Simulation summary

Q: What does r²SCAN give for an O atom (bonded to 2 In and 2 Zn at 1.90 to 2.18 Å) in amorphous In-Zn-O with In:Zn = 1:2 (defect-free quenched configuration #7) (remark: such values missed their lab check; a learned potential made the glass)?
A: The ¹⁷O quadrupolar coupling constant C_Q is 1.53 MHz and the asymmetry η<sub>Q</sub> of the quadrupole coupling tensor is 0.70.

Q: What does HSE06 on r²SCAN geometries give for an O atom (bonded to 3 Ga at 1.89 to 1.97 Å) in amorphous Ga-Zn oxide (Ga:Zn = 5:1) (defect-free, quenched sample 5) (remark: such values missed their lab check; a learned potential made the glass)?
A: The ¹⁷O quadrupolar coupling constant C_Q is 5.78 MHz.

Q: What does LAK on r²SCAN geometries give for an O atom (bonded to 1 In and 2 Ga; 3.56 Å from the defect) at interstitial H (charge +1; as a hydroxyl; nearest metals In at 2.5 Å, In at 2.6 Å, In at 2.7 Å, In at 2.7 Å and Ga at 3.2 Å) in amorphous In-Ga-O with In:Ga = 2:1 (remark: such values missed their lab check; a learned potential made the glass)?
A: The ¹⁷O quadrupolar coupling constant C_Q is 4.84 MHz.

Task: estimate the HSE06 on r²SCAN geometries result for an O atom (bonded to 2 In and 1 Ga; 2.47 Å from the defect) at interstitial H (charge +1; as a hydroxyl; nearest metals In at 2.6 Å, In at 2.7 Å, In at 2.7 Å, In at 3.0 Å and In at 3.1 Å) in a-In–Ga–Zn–O with cation ratio In:Ga:Zn = 4:1:1 (remark: such values missed their lab check; a learned potential made the glass).
Answer: ¹⁷O quadrupolar coupling constant C_Q 3.60 MHz

Task: estimate the r²SCAN result for an O atom (bonded to 3 Ga at 1.86 to 1.92 Å) in amorphous In-Ga-O with In:Ga = 1:2 (defect-free quenched configuration #5) (remark: such values missed their lab check; a learned potential made the glass).
Answer: ¹⁷O quadrupolar coupling constant C_Q 6.51 MHz and asymmetry η<sub>Q</sub> of the quadrupole coupling tensor 0.24

Task: estimate the r²SCAN result for an O atom (bonded to 4 In; 3.16 Å from the defect) at an O vacancy with one H 2.7 Å away (charge -1; as H on metal; the missing O was bonded to 1 In, 1 Ga and 1 Zn; the metals nearest to the vacant site are Ga at 1.6 Å, Zn at 1.7 Å, In at 2.3 Å, Zn at 3.2 Å and Zn at 3.7 Å) in a-In–Ga–Zn–O with cation ratio In:Ga:Zn = 5:1:6 (remark: such values missed their lab check; a learned potential made the glass; it may ionize in a larger cell; metals trap two of the electrons, and in HSE06 such forms are almost never as stable as charge +1).
Answer: ¹⁷O quadrupolar coupling constant C_Q 3.65 MHz and asymmetry η<sub>Q</sub> of the quadrupole coupling tensor 0.19

Task: estimate the LAK on r²SCAN geometries result for an O atom (bonded to 3 In and 1 Zn; 3.11 Å from the defect) at interstitial H (charge -1; as H on metal; nearest metals In at 1.9 Å, In at 2.0 Å, In at 2.6 Å, In at 3.2 Å and In at 3.5 Å) in amorphous In-Zn oxide (In:Zn = 1:1) (remark: such values missed their lab check; a learned potential made the glass; usually not the lowest form at this charge).
Answer: ¹⁷O quadrupolar coupling constant C_Q -2.73 MHz

Q: What does r²SCAN give for an O atom (bonded to 2 Ga and 1 Zn; 3.99 Å from the defect) at interstitial H (charge -1; as H on metal; nearest metals Zn at 1.6 Å, Zn at 1.6 Å, Ga at 2.7 Å, Ga at 3.0 Å and Ga at 3.4 Å) in amorphous Ga-Zn-O with Ga:Zn = 1:1 (remark: such values missed their lab check; a learned potential made the glass; usually not the lowest form at this charge; includes a lasting rearrangement of the glass)?
A: The ¹⁷O quadrupolar coupling constant C_Q is 5.18 MHz and the asymmetry η<sub>Q</sub> of the quadrupole coupling tensor is 0.19.

Task: estimate the r²SCAN result for an O atom (bonded to 2 In and 1 Ga; to 2 In and 2 Ga without the defect; 3.21 Å from the defect) at interstitial H (charge +1; as a hydroxyl; nearest metals Ga at 2.4 Å, Ga at 2.6 Å, In at 2.8 Å, In at 3.1 Å and Zn at 3.3 Å) in low-density non-crystalline InGaZnO<sub>4</sub> (mass density 5.24 g/cm³) (remark: such values missed their lab check; a learned potential made the glass; includes a lasting rearrangement of the glass).
Answer: ¹⁷O quadrupolar coupling constant C_Q -1.85 MHz and asymmetry η<sub>Q</sub> of the quadrupole coupling tensor 0.53

Q: What does HSE06 on r²SCAN geometries give for an O atom (bonded to 3 Ga; 3.24 Å from the defect) at an O vacancy (charge 0; the missing O was bonded to 1 In, 1 Ga and 1 Zn; nearest metals Ga at 1.5 Å, In at 1.6 Å, Zn at 2.2 Å, Ga at 3.3 Å and Ga at 3.6 Å) in a-In–Ga–Zn–O with cation ratio In:Ga:Zn = 1:4:1 (remark: such values missed their lab check; a learned potential made the glass)?
A: The ¹⁷O quadrupolar coupling constant C_Q is 5.72 MHz.

Q: What does HSE06 on r²SCAN geometries give for an O atom (bonded to 1 In and 2 Ga; 3.02 Å from the defect) at an O vacancy (charge 0; the missing O was bonded to 2 In and 2 Zn; nearest metals Zn at 1.4 Å, In at 1.8 Å, Zn at 2.3 Å, In at 3.1 Å and Zn at 3.2 Å) in a-In–Ga–Zn–O with cation ratio In:Ga:Zn = 1:3:2 (remark: such values missed their lab check; a learned potential made the glass)?
A: The ¹⁷O quadrupolar coupling constant C_Q is 6.15 MHz.

Task: estimate the HSE06 on r²SCAN geometries result for an O atom (bonded to 3 Ga at 1.81 to 1.90 Å) in a-In–Ga–Zn–O with cation ratio In:Ga:Zn = 2:3:1 (defect-free quenched configuration #6) (remark: such values missed their lab check; a learned potential made the glass).
Answer: ¹⁷O quadrupolar coupling constant C_Q 6.26 MHz

Task: estimate the r²SCAN result for an O atom (bonded to 2 In and 2 Zn; 3.02 Å from the defect) at interstitial H (charge +1; as a hydroxyl; nearest metals Zn at 2.5 Å, Zn at 2.5 Å, In at 2.7 Å, In at 2.7 Å and In at 2.8 Å) in amorphous In-Zn-O with In:Zn = 5:1 (remark: such values missed their lab check; a learned potential made the glass; the sign means little, as η is near 1).
Answer: ¹⁷O quadrupolar coupling constant C_Q -1.90 MHz and asymmetry η<sub>Q</sub> of the quadrupole coupling tensor 0.94

Task: estimate the r²SCAN result for an O atom (bonded to 1 In, 1 Ga and 2 Zn; 3.78 Å from the defect) at an O vacancy with one H 2.2 Å away (charge -1; as H on metal; the missing O was bonded to 2 In and 1 Zn; the metals nearest to the vacant site are Zn at 1.7 Å, In at 2.0 Å, In at 2.4 Å, Zn at 2.9 Å and Ga at 3.5 Å) in amorphous In-Ga-Zn oxide (In:Ga:Zn = 2:1:2) (remark: such values missed their lab check; a learned potential made the glass; metals trap two of the electrons, and in HSE06 such forms are almost never as stable as charge +1).
Answer: ¹⁷O quadrupolar coupling constant C_Q -3.11 MHz and asymmetry η<sub>Q</sub> of the quadrupole coupling tensor 0.33

Task: estimate the LAK on r²SCAN geometries result for an O atom (bonded to 1 In, 1 Ga and 2 Zn; 3.85 Å from the defect) at an O vacancy with one H 3.4 Å away (charge -1; as H on metal; the missing O was bonded to 1 Ga and 3 Zn; the metals nearest to the vacant site are Zn at 1.5 Å, Ga at 1.6 Å, Zn at 2.8 Å, Zn at 3.3 Å and Zn at 3.4 Å) in a-In–Ga–Zn–O with cation ratio In:Ga:Zn = 1:1:2 (remark: such values missed their lab check; a learned potential made the glass; metals trap two of the electrons, and in HSE06 such forms are almost never as stable as charge +1).
Answer: ¹⁷O quadrupolar coupling constant C_Q -3.19 MHz

Task: estimate the HSE06 on r²SCAN geometries result for an O atom (bonded to 4 In; 3.88 Å from the defect) at interstitial H (charge -1; as a hydroxyl; nearest metals In at 2.6 Å, In at 2.7 Å, In at 2.7 Å, In at 2.9 Å and In at 3.5 Å) in a-In<sub>2</sub>O<sub>3</sub> (remark: such values missed their lab check; a learned potential made the glass; it may ionize in a larger cell; metals trap two of the electrons, and in HSE06 such forms are almost never as stable as charge +1; includes a lasting rearrangement of the glass).
Answer: ¹⁷O quadrupolar coupling constant C_Q -1.74 MHz

Task: estimate the r²SCAN result for an O atom (bonded to 3 In and 1 Ga at 2.02 to 2.60 Å) in amorphous In-Ga-O with In:Ga = 3:1 (defect-free quenched configuration #7) (remark: such values missed their lab check; a learned potential made the glass).
Answer: ¹⁷O quadrupolar coupling constant C_Q 3.45 MHz and asymmetry η<sub>Q</sub> of the quadrupole coupling tensor 0.67

Q: What does r²SCAN give for an O atom (bonded to 1 In and 3 Zn; 2.96 Å from the defect) at an O vacancy holding two H (charge +2; as one H on metal and a hydroxyl; the missing O was bonded to 2 In, 1 Ga and 1 Zn; nearest metals In at 2.2 Å, Zn at 2.2 Å, In at 2.3 Å, Ga at 2.3 Å and In at 3.4 Å) in a-In–Ga–Zn–O with cation ratio In:Ga:Zn = 5:1:3 (remark: such values missed their lab check; a learned potential made the glass)?
A: The ¹⁷O quadrupolar coupling constant C_Q is -1.67 MHz and the asymmetry η<sub>Q</sub> of the quadrupole coupling tensor is 0.69.

Task: estimate the HSE06 on r²SCAN geometries result for an O atom (bonded to 4 Ga; 2.26 Å from the defect) at an O vacancy (charge +2; the missing O was bonded to 3 Ga; nearest metals Ga at 2.0 Å, Ga at 2.0 Å, Ga at 2.3 Å, Ga at 2.8 Å and Ga at 3.0 Å) in amorphous In-Ga oxide (In:Ga = 1:5) (remark: such values missed their lab check; a learned potential made the glass).
Answer: ¹⁷O quadrupolar coupling constant C_Q -2.19 MHz

Task: estimate the HSE06 on r²SCAN geometries result for an O atom (bonded to 3 Ga; 2.78 Å from the defect) at an O vacancy (charge +2; the missing O was bonded to 3 Ga; nearest metals Ga at 2.2 Å, Ga at 2.2 Å, Ga at 2.8 Å, Ga at 2.9 Å and Ga at 3.5 Å) in amorphous In-Ga-O with In:Ga = 1:1 (remark: such values missed their lab check; a learned potential made the glass).
Answer: ¹⁷O quadrupolar coupling constant C_Q 5.62 MHz

Task: estimate the LAK on r²SCAN geometries result for an O atom (bonded to 2 In and 1 Zn; to 2 In and 2 Zn without the defect; 3.99 Å from the defect) at an O vacancy holding one H (charge -1; as H on metal; the missing O was bonded to 1 In, 1 Ga and 2 Zn; nearest metals Zn at 1.9 Å, Zn at 2.0 Å, Ga at 2.0 Å, In at 2.2 Å and Zn at 2.8 Å) in a-In–Ga–Zn–O with cation ratio In:Ga:Zn = 1:3:6 (remark: such values missed their lab check; a learned potential made the glass; it may ionize in a larger cell; metals trap two of the electrons, and in HSE06 such forms are almost never as stable as charge +1; the sign means little, as η is near 1).
Answer: ¹⁷O quadrupolar coupling constant C_Q 4.80 MHz

Task: estimate the r²SCAN result for an O atom (bonded to 3 In and 1 Zn; 3.05 Å from the defect) at an O vacancy with one H 3.8 Å away (charge -1; as H on metal; the missing O was bonded to 3 In and 1 Zn; the metals nearest to the vacant site are Zn at 1.8 Å, In at 1.8 Å, In at 2.2 Å, Zn at 2.9 Å and In at 3.2 Å) in amorphous In-Zn-O with In:Zn = 2:1 (remark: such values missed their lab check; a learned potential made the glass; it may ionize in a larger cell; metals trap two of the electrons, and in HSE06 such forms are almost never as stable as charge +1; the sign means little, as η is near 1).
Answer: ¹⁷O quadrupolar coupling constant C_Q 2.00 MHz and asymmetry η<sub>Q</sub> of the quadrupole coupling tensor 0.92

Q: What does r²SCAN give for an O atom (bonded to 3 Ga at 1.88 to 1.90 Å) in amorphous Ga-Zn oxide (Ga:Zn = 2:1) (defect-free, quenched sample 7) (remark: such values missed their lab check; a learned potential made the glass)?
A: The ¹⁷O quadrupolar coupling constant C_Q is 5.92 MHz and the asymmetry η<sub>Q</sub> of the quadrupole coupling tensor is 0.31.

Task: estimate the HSE06 on r²SCAN geometries result for an O atom (bonded to 1 In and 3 Zn; to 4 Zn without the defect; 3.04 Å from the defect) at an O vacancy holding two H (charge 0; as two H on metals; the missing O was bonded to 1 Ga and 3 Zn; nearest metals Zn at 1.9 Å, Zn at 2.0 Å, Zn at 2.5 Å, Ga at 3.2 Å and Zn at 3.3 Å) in amorphous In-Ga-Zn oxide (In:Ga:Zn = 2:1:3) (remark: such values missed their lab check; a learned potential made the glass).
Answer: ¹⁷O quadrupolar coupling constant C_Q -2.63 MHz

Q: What does r²SCAN give for an O atom (bonded to 3 Ga at 1.84 to 2.00 Å) (the 3rd highest in coupling of 3 such) in a-Ga<sub>2</sub>O<sub>3</sub> (defect-free quenched configuration #6) (remark: such values missed their lab check; a learned potential made the glass)?
A: The ¹⁷O quadrupolar coupling constant C_Q is 5.10 MHz and the asymmetry η<sub>Q</sub> of the quadrupole coupling tensor is 0.46.

Q: What does LAK on r²SCAN geometries give for an O atom (bonded to 3 In and 1 Zn; 3.99 Å from the defect) at an O vacancy holding one H (charge +1; as H on metal; the missing O was bonded to 4 In; nearest metals In at 2.1 Å, In at 2.3 Å, In at 2.3 Å, In at 2.5 Å and In at 3.1 Å) in a-In–Ga–Zn–O with cation ratio In:Ga:Zn = 3:1:1 (remark: such values missed their lab check; a learned potential made the glass)?
A: The ¹⁷O quadrupolar coupling constant C_Q is 2.18 MHz.

Q: What does r²SCAN give for an O atom (bonded to 4 Zn; 2.53 Å from the defect) at interstitial H (charge +1; as a hydroxyl; nearest metals Zn at 2.4 Å, Zn at 2.4 Å, Zn at 2.4 Å, Ga at 2.6 Å and Zn at 2.8 Å) in amorphous Ga-Zn-O with Ga:Zn = 1:2 (remark: such values missed their lab check; a learned potential made the glass; includes a lasting rearrangement of the glass)?
A: The ¹⁷O quadrupolar coupling constant C_Q is -1.33 MHz and the asymmetry η<sub>Q</sub> of the quadrupole coupling tensor is 0.56.

Q: What does LAK on r²SCAN geometries give for an O atom (bonded to 3 In and 1 Ga; 3.08 Å from the defect) at two interstitial H from a split H2 (charge 0; as one H on metal and a hydroxyl; the metals nearest to either H are In at 1.7 Å, Zn at 2.5 Å, Ga at 2.6 Å, In at 2.6 Å and Ga at 3.0 Å) in a-In–Ga–Zn–O with cation ratio In:Ga:Zn = 2:1:1 (remark: such values missed their lab check; a learned potential made the glass; the structure isn't a minimum in HSE06; the sign means little, as η is near 1)?
A: The ¹⁷O quadrupolar coupling constant C_Q is -1.92 MHz.

Task: estimate the LAK on r²SCAN geometries result for an O atom (neighbours Zn at 1.92 Å (which has 4 O), Zn at 1.93 Å (4 O), Zn at 1.97 Å (4 O), Zn at 1.97 Å (3 O); 2.5 Å from the defect) at an O vacancy with one H 2.4 Å away (charge -1; as H on metal; the missing O was bonded to 1 In and 3 Zn; the metals nearest to the vacant site are In at 1.7 Å, Zn at 1.8 Å, Zn at 2.0 Å, Zn at 2.3 Å and In at 3.3 Å) in amorphous In-Zn oxide (In:Zn = 1:3) (remark: such values missed their lab check; a learned potential made the glass; it may ionize in a larger cell; metals trap two of the electrons, and in HSE06 such forms are almost never as stable as charge +1).
Answer: ¹⁷O quadrupolar coupling constant C_Q -1.19 MHz and asymmetry η<sub>Q</sub> of the quadrupole coupling tensor 0.24

Q: What does r²SCAN give for an O atom (bonded to 4 In; 3.36 Å from the defect) at an O vacancy holding one H (charge -1; as H on metal; the missing O was bonded to 3 In; nearest metals In at 1.9 Å, In at 2.0 Å, In at 2.4 Å, In at 3.0 Å and Ga at 3.5 Å) in a-In–Ga–Zn–O with cation ratio In:Ga:Zn = 3:2:1 (remark: such values missed their lab check; a learned potential made the glass; metals trap two of the electrons, and in HSE06 such forms are almost never as stable as charge +1)?
A: The ¹⁷O quadrupolar coupling constant C_Q is -2.13 MHz and the asymmetry η<sub>Q</sub> of the quadrupole coupling tensor is 0.80.

Q: What does HSE06 on r²SCAN geometries give for an O atom (bonded to 2 In, 1 Ga and 1 Zn; 2.82 Å from the defect) at interstitial H (charge -1; as a hydroxyl; nearest metals Ga at 2.3 Å, Zn at 2.5 Å, In at 2.6 Å, In at 2.8 Å and Zn at 2.8 Å) in amorphous In-Ga-Zn oxide (In:Ga:Zn = 3:1:2) (remark: such values missed their lab check; a learned potential made the glass; it may ionize in a larger cell; metals trap two of the electrons, and in HSE06 such forms are almost never as stable as charge +1)?
A: The ¹⁷O quadrupolar coupling constant C_Q is -1.16 MHz.

Task: estimate the r²SCAN result for an O atom (bonded to 1 Ga and 2 Zn; 2.82 Å from the defect) at an O vacancy holding two H (charge 0; as two H on metals; the missing O was bonded to 1 Ga and 3 Zn; nearest metals Zn at 1.6 Å, Ga at 2.0 Å, Zn at 2.2 Å, Zn at 2.3 Å and Ga at 3.3 Å) in amorphous Ga-Zn-O with Ga:Zn = 1:5 (remark: such values missed their lab check; a learned potential made the glass).
Answer: ¹⁷O quadrupolar coupling constant C_Q 4.83 MHz and asymmetry η<sub>Q</sub> of the quadrupole coupling tensor 0.38